| Formula | Symmetry | Functional | Volume per atom [A^3/atom] |
|---|---|---|---|
| V$_{2}$Re | I4/mmm | DFT-r2SCAN | 13.6 |